First-principles data

Formula  Case  Functional  Remark  Result
Si(100)-(2×1) bearing one H and one OH per dimer, with the OH groups lined up along one side of the row  etch step (*Si)2(*SiH)Si(OH) + H2O(g) → (*Si)(*SiH)Si(OH)2 + *SiH (H2O breaking the Si-Si back bond), 1.18 nm² cell  transition-state theory on ωB97M-V//r2SCAN+rVV10 with a CCSD(T) cluster correction  r2SCAN+rVV10 missed its lab check on barriers  log10 of the rate of crossing the barrier in s⁻¹ (from the gas at 1 Torr, per free site, 25 °C) -17.3; log10 of the rate of crossing the barrier in s⁻¹ (from the gas at 1 Torr, per free site, 250 °C) -9.1; log10 of the rate of crossing the barrier in s⁻¹ (from the gas at 1 Torr, per free site, 600 °C) -4.6; log10 of the rate constant of crossing the barrier in s⁻¹ (from the adsorbed state, 25 °C) -16.1; log10 of the rate constant of crossing the barrier in s⁻¹ (from the adsorbed state, 250 °C) -3.9; log10 of the rate constant of crossing the barrier in s⁻¹ (from the adsorbed state, 600 °C) 2.6
hydroxylated (101) surface of α-cristobalite SiO2, 4.9 OH nm⁻², all single silanols  reaction O-Hf(OMe)3* + H → O-Hf(OMe)2* + MeOH (ligand's removal by a hydrogen atom; following O-H* + Hf(OMe)4 → O-Hf(OMe)3* + MeOH; the grafted Hf is bonded to one O and one OH of the surface), 1.63 nm² cell  transition-state theory on rev-vdW-DF2//r2SCAN+rVV10  not checked against measurements; the products lie above the transition state  log10 of the rate of crossing the barrier in s⁻¹ (from the gas at 1 Torr, per free site, 100 °C) 1.6; log10 of the rate of crossing the barrier in s⁻¹ (from the gas at 1 Torr, per free site, 200 °C) 2.3; log10 of the rate of crossing the barrier in s⁻¹ (from the gas at 1 Torr, per free site, 300 °C) 2.7; log10 of the rate of crossing the barrier in s⁻¹ (from the gas at 1 Torr, per free site, 400 °C) 3.0; log10 of the rate constant of crossing the barrier in s⁻¹ (from the adsorbed state, 100 °C) 6.8; log10 of the rate constant of crossing the barrier in s⁻¹ (from the adsorbed state, 200 °C) 8.0